Calculated properties

Task: estimate the a mean-field microkinetic model on rev-vdW-DF2 (worse than guessing on published processes) result for Ru thermal ALD on the Ru(10-15) surface with Ru(acac)3 as the precursor and O3 as the co-reactant (doses: 10 Pa for 2 s then 100 Pa for 10 s, with 5 s purges, acac: acetylacetonate) (remark: this model missed its lab check; every site acts as a step edge in the model; the precursor already loosens a ligand as it lands; the model has no sink for the precursor's carbon, so any that stays limits growth; no sign that the precursor is stable; saturation is unsure, as dense layers rebuild the surface; rests on which adsorbates are assumed to crowd each other; the precursor may go on decomposing, so the real window may end far lower; the film may be impure).
Answer: atomic layer deposition window, upper temperature (scanned 50–400 °C) 400 °C

Task: estimate the a mean-field microkinetic model on rev-vdW-DF2 (worse than guessing on published processes) result for thermal ALD of Ir on Ir(111) using sequential pulses of Ir(acac)3, NH3 and H2 (doses: 10 Pa for 2 s then 100 Pa for 10 s then 100 Pa for 10 s, with 5 s purges, acac: acetylacetonate) (remark: this model missed its lab check; the model has no sink for the precursor's carbon, so any that stays limits growth; no sign that the precursor is stable; the precursor may go on decomposing, so the real window may end far lower; the film may be impure).
Answer: atomic layer deposition window, upper temperature (scanned 50–400 °C) 400 °C

Task: estimate the a mean-field microkinetic model on r²SCAN+rVV10//rev-vdW-DF2 (worse than guessing on published processes) result for thermal ALD of Rh on Rh(111) from Rh(EtCp)(CO)2, then CH3CH2I, then H2 (doses: 10 Pa for 2 s then 100 Pa for 10 s then 100 Pa for 10 s, with 5 s purges) (remark: this model missed its lab check; the model has no sink for the precursor's carbon, so any that stays limits growth; no sign that the precursor is stable; the slab's lower magnetic state isn't used; the window has gaps).
Answer: atomic layer deposition window, upper temperature (scanned 50–400 °C) 400 °C